First-principles data

r²SCAN gives C5 Mo1 Si4 (No. 156) a mean atomic volume of 10.9 A^3/atom.

GGA-PBEsol predicts that Mg1 Ni1 Sc1 (No. 63) has a lowest Γ-point phonon frequency excluding acoustic modes (imaginary reported as negative) of 87.84 cm-1, an e-ph coupling constant of 0.357 and an electron mean free path at room temperature of 5.682 nm.

HSE06 predicts that H1 N1 Ti1 (No. 216) (+1.5% [001]/[110] shear strain) has a calculated smallest valence-to-conduction band gap at the same k-point of 1.492 eV, a strain energy E_s of -0.173 meV atom⁻¹ and a tangential stress of -0.026 GPa.

r²SCAN gives Al2 Ga1 N4 Sc1 (No. 25) a longest Al–X distance (X = first-shell neighbor) of 1.919 angstrom.

HLE17 predicts that ordered HgS0.8Se0.2 (No. 82) has a calculated band gap of 0.24 eV.

r2SCAN+rVV10 gives Hg1 Mg3 Te8 Zn4 (No. 156) a calculated smallest valence-to-conduction band gap at the same k-point of 1.036 eV.

HSE06 gives Al3 As6 Ga4 P1 (No. 160) (remark: without LO-TO splitting) a highest phonon wavenumber at q = 0 (without LO–TO splitting) of 413 cm-1.

HSE06 predicts that Ag3PdNi (P2/m) (at 16 GPa) (remark: doubtful) has a spin polarisation of the electronic states near the Fermi level of -8.30 % and a largest atomic spin magnetic moment of 1.004 Bohr magnetons.